As₂Hg₃P₃Sb (Cm) was studied in vdW-DF3-opt2 (remark: doubtful: it includes the strain energy of another functional's geometry), where its excess enthalpy over a mechanical mixture of R3m HgAsP and R3m HgSbP equals 2.791 meV per atom.